Calculations on a substitutional Ge atom in the top layer of Mo(110) with rev-vdW-DF2 (remark: this method missed its lab check on pure metals) yield an E_f(Ge_Mo) with respect to solid Ge and Mo of -1.54 eV and an energy change on moving the impurity to this site from an equivalent site 4.4 Å below the surface of -1.59 eV.